First-principles data

With v2-sregTM, we obtain for SnP (R3m, #160) a D(E) averaged from about 0.2 eV below to about 0.2 eV above E_F of 0.045 states/eV per atom.

With HSE06, we obtain for GeSiO4 (Cmmm, #65) a theoretical minimum direct energy gap of 5.260 eV.

With BEEF-vdW, we obtain for spinel CdGa2O4 (Fd-3m) a formation energy of -1.67 eV per atom. In experiments on CdGa2O4 (Fd-3m), the formation enthalpy is -324.1 kcal/mol, or -2.008 eV/atom (298 K).

Calculations on GaAlBAs3 (P3m1, #156) (at a pressure of 2.5 GPa) with HSE06 yield a theoretical band gap of 1.14 eV.